monoclinic HfO2 (P21/c) (+2% biaxial strain in the (010) plane) was studied in HSE, where its theoretical bandgap energy equals 5.78 eV. As measured, unstrained HfO2 (monoclinic, P21/c) has a band gap of 6.0 eV (approximate).

Within SCAN0, GaAlPSb (Pmm2) (+1% biaxial strain in the (010) plane) is found to have a theoretical minimum direct energy gap of 1.698 eV.

Ti2CAs (R3m) was studied in r²SCAN, where its (ρλ)_ab equals 11.31 10⁻¹⁶ Ω m² and its (ρλ)_c equals 8.152 10⁻¹⁶ Ω m².

CrHfAs2 (P-3m1) was studied in GGA-PBEsol, where its net magnetization equals 0.00 μB per atom.